Simulation summary

[HSE06] an O vacancy with added F near the interface of SiO2 on the polar faces of 4H-SiC, 5.0 Å into the amorphous SiO2 from interface 1, the Si face, (0001), of 4H-SiC against SiO2 (remark: one site in one model; not checked against measurements): binding energy (positive if bound) relative to interstitial F 3.2 Å into the amorphous SiO2 (Fermi level at the VBM of 4H-SiC) = 6.27 eV, binding energy (positive if bound) relative to interstitial F 3.2 Å into the amorphous SiO2 (Fermi level at mid-gap of 4H-SiC) = 3.30 eV, binding energy (positive if bound) relative to interstitial F 3.2 Å into the amorphous SiO2 (Fermi level at the CBM of 4H-SiC) = 0.97 eV